Compound & Space group & Case & Functional & Result & lab value \\
\hline
PbS & P63mc & (11-20) face, 8.2 Å thin film & LAK & computed band gap 1.62 eV & bulk PbS (phase not stated): band gap 0.41 eV (bulk crystal) \\
AuSn & Cmcm & under -1.5% of biaxial strain in the (11-20) plane & GGA-PBEsol & density of states within about 0.4 eV of the Fermi level 0.358 states/eV per atom & - \\
TaSiC2 & R3m & (11-20) face, 4.8 Å thin film & GGA-PBEsol & mean distance to the nearest neighbour 1.888 Å; distance between the film's outermost nuclei 3.369 Å; shortest distance between two atoms 1.812 Å & - \\
CoNi2Al3 & P-3m1 & (10-10) face, 10.5 Å thin film & PET-MAD-S 1.6 (machine-learned potential) & surface energy 2.23 J/m² & - \\
Pt2Al3 & P-3m1 & (10-10) face, 14.6 Å thin film & r2SCAN+D3(BJ)-ATM & work function 4.68 eV & - \\
Y4CdAs4S & R3m & (11-20) face, 6.8 Å thin film & DFT-LDA & ionization potential 4.13 eV & - \\
ordered Ge0.125Si0.875 & P21/m & Ga(Si) center (site 4 of 7), 1-in-28 replacement & DFT-LDA & substitution energy 0.62 eV & - \\
ordered Zn0.25Hg0.75Te & P-43m & - & RPBE & energy of mixing from HgTe and ZnTe in the F-43m structure 4.552 meV/atom & - \\